Computed values

TlAuBi2 [P4/mmm, tetragonal] / DFT-PBEsol / density 13.05 g/cm³ / mean distance to the nearest neighbour 3.310 Å / lattice constant a 4.762 Å / lattice constant c 4.598 Å / mean distance from the Au site to its 12 nearest neighbours 3.329 Å